Simulation summary

compound	space group	case	functional	remark	result
Rb3KI4	Cmmm	-2% biaxial strain in the (001) plane	rVV10	-	computed E$_{g}$^dir 3.434 eV
Ca1 Mg5 P4	P$\bar{3}$m1	-	vdW-DF3-opt2	-	Debye temperature Θ$_{D}$ from the average sound velocity 469.5 K
nickel germanide (NiGe)	P4/nmm	same cell size and shape as NiSi	LDA	without LO-TO splitting	highest optical phonon frequency at Γ 347 cm⁻¹
Ge1 V5	Cmmm	at 10 GPa	LDA	-	density of states within about 0.2 eV of the Fermi energy 0.872 states/eV per atom